Computed values

monoclinic SnSeS (P21/c, No. 14) / r²SCAN+rVV10 / acceptor ionisation energy in the hydrogen-like model: 152.9 meV / orbit radius of an acceptor-bound hole in the hydrogenic model: 5.8 Å / ionisation energy of a hydrogen-like donor: 59.5 meV / hydrogenic donor radius: 15.0 Å / static permittivity εs in the screened Coulomb potential of a point charge: 8.1
orthorhombic PtGeS (Pca21, No. 29) / r2SCAN / acceptor ionisation energy in the hydrogen-like model: 14.9 meV / orbit radius of an acceptor-bound hole in the hydrogenic model: 22.9 Å / ionisation energy of a hydrogen-like donor: 8.1 meV / hydrogenic donor radius: 43.2 Å / static permittivity εs in the screened Coulomb potential of a point charge: 20.7
monoclinic Ag2HgSiSeS3 (Cm, No. 8) / r2SCAN / acceptor ionisation energy in the hydrogen-like model: 124.1 meV / orbit radius of an acceptor-bound hole in the hydrogenic model: 4.5 Å / ionisation energy of a hydrogen-like donor: 15.3 meV / hydrogenic donor radius: 35.1 Å / static permittivity εs in the screened Coulomb potential of a point charge: 13.5
monoclinic scandium indium sulfide (Sc3InS6) (C2/c, No. 15) / r²SCAN+rVV10 / acceptor ionisation energy in the hydrogen-like model: 40.3 meV / orbit radius of an acceptor-bound hole in the hydrogenic model: 8.6 Å / ionisation energy of a hydrogen-like donor: 37.1 meV / hydrogenic donor radius: 9.3 Å / static permittivity εs in the screened Coulomb potential of a point charge: 19.7
tetragonal rubidium lanthanum sulfide (RbLaS4) (P4/nbm, No. 125) / r²SCAN+rVV10 / acceptor ionisation energy in the hydrogen-like model: 249.9 meV / orbit radius of an acceptor-bound hole in the hydrogenic model: 3.4 Å / ionisation energy of a hydrogen-like donor: 203.9 meV / hydrogenic donor radius: 4.2 Å / static permittivity εs in the screened Coulomb potential of a point charge: 8.6
monoclinic barium indium phosphide (Ba3In2P4) (C2/c, No. 15) / r²SCAN+rVV10 / acceptor ionisation energy in the hydrogen-like model: 29.8 meV / orbit radius of an acceptor-bound hole in the hydrogenic model: 13.1 Å / ionisation energy of a hydrogen-like donor: 38.7 meV / hydrogenic donor radius: 9.9 Å / static permittivity εs in the screened Coulomb potential of a point charge: 18.1
BiSbS3 (Pnma) / r²SCAN+rVV10 / acceptor ionisation energy in the hydrogen-like model: 9.2 meV / orbit radius of an acceptor-bound hole in the hydrogenic model: 13.1 Å / ionisation energy of a hydrogen-like donor: 1.4 meV / hydrogenic donor radius: 88.4 Å / static permittivity εs in the screened Coulomb potential of a point charge: 61.2
orthorhombic AgPS (Pnma, No. 62) / r2SCAN / acceptor ionisation energy in the hydrogen-like model: 57.4 meV / orbit radius of an acceptor-bound hole in the hydrogenic model: 11.0 Å / static permittivity εs in the screened Coulomb potential of a point charge: 11.1
rhombohedral BiGeTe3 (R-3, No. 148) / r²SCAN+rVV10 / acceptor ionisation energy in the hydrogen-like model: 16.9 meV / orbit radius of an acceptor-bound hole in the hydrogenic model: 15.1 Å / ionisation energy of a hydrogen-like donor: 3.0 meV / hydrogenic donor radius: 95.3 Å / static permittivity εs in the screened Coulomb potential of a point charge: 25.5
orthorhombic BaSi2 (Pnma) / r2SCAN / acceptor ionisation energy in the hydrogen-like model: 29.2 meV / orbit radius of an acceptor-bound hole in the hydrogenic model: 14.2 Å / ionisation energy of a hydrogen-like donor: 27.6 meV / hydrogenic donor radius: 14.7 Å / static permittivity εs in the screened Coulomb potential of a point charge: 17.3
α-germanium monosulfide / r²SCAN+rVV10 / acceptor ionisation energy in the hydrogen-like model: 55.5 meV / orbit radius of an acceptor-bound hole in the hydrogenic model: 7.1 Å / static permittivity εs in the screened Coulomb potential of a point charge: 18.1
LiSrAgSiS4 (I-4) / r2SCAN / acceptor ionisation energy in the hydrogen-like model: 128.8 meV / orbit radius of an acceptor-bound hole in the hydrogenic model: 5.8 Å / ionisation energy of a hydrogen-like donor: 84.5 meV / hydrogenic donor radius: 8.7 Å / static permittivity εs in the screened Coulomb potential of a point charge: 10.1
guanajuatite (bismuth(III) selenide) / r²SCAN+rVV10 / acceptor ionisation energy in the hydrogen-like model: 5.4 meV / orbit radius of an acceptor-bound hole in the hydrogenic model: 24.9 Å / static permittivity εs in the screened Coulomb potential of a point charge: 56.7
orthorhombic TiGeO4 (Cmmm, No. 65) / r²SCAN+rVV10 / acceptor ionisation energy in the hydrogen-like model: 20.5 meV / orbit radius of an acceptor-bound hole in the hydrogenic model: 8.2 Å / ionisation energy of a hydrogen-like donor: 7.3 meV / hydrogenic donor radius: 24.0 Å / static permittivity εs in the screened Coulomb potential of a point charge: 42.3
tetragonal barium hafnium sulfide (Ba2HfS4) (I4/mmm, No. 139) / r²SCAN+rVV10 / acceptor ionisation energy in the hydrogen-like model: 35.4 meV / orbit radius of an acceptor-bound hole in the hydrogenic model: 7.3 Å / static permittivity εs in the screened Coulomb potential of a point charge: 27.2
orthorhombic strontium niobium oxide (SrNb2O4) (Pbcm, No. 57) / r2SCAN / acceptor ionisation energy in the hydrogen-like model: 70.3 meV / orbit radius of an acceptor-bound hole in the hydrogenic model: 8.6 Å / static permittivity εs in the screened Coulomb potential of a point charge: 12.2